dehydrated amorphous SiO₂ surface exposing strained silicon atoms and bearing 1.4 free OH groups per square nanometer, surface Si atom (bonded to 4 O, and to N of the adsorbate; 1.4 Å below the adsorbate-free surface's top heavy atom) beside intact adsorbed Zr(NEtMe)4, coverage 0.69 per nm² / r2SCAN ΔSCF on r2SCAN+rVV10 geometries (remark: its lab check passed, but had no case like this; one small patch, and a learned potential made the glass; the surface is metastable, as it has a lower form; at best metastable, as a reacted form is lower) / Si 2p3/2 BE (vs. E_vac of the adsorbate-free surface, one-point calibration to experiment) 108.73 eV / ΔEB(Si 2p3/2) relative to the substrate line -0.08 eV / initial-state Si 2p3/2 chemical shift referenced to the substrate signal 0.44 eV / Si 2p3/2 final-state shift vs. the substrate line -0.52 eV
Si(100)-(2×1) with every dimer capped by one NH₂ and one H, the NH₂ groups aligned on one side of the row, surface Si atom (bonded to H and 2 Si, and to C of the adsorbate; 1.6 Å below the adsorbate-free surface's top heavy atom) beside reacted hexafluoroacetylacetone (enol) (inserted into a surface Si-Si bond), coverage 0.85 per nm² / PBEsol ΔSCF on r2SCAN+rVV10 geometries (remark: its lab check passed, but had no case like this; other products may be lower) / Si 2p3/2 BE (vs. E_vac of the adsorbate-free surface, one-point calibration to experiment) 104.12 eV / ΔEB(Si 2p3/2) relative to the substrate line 0.73 eV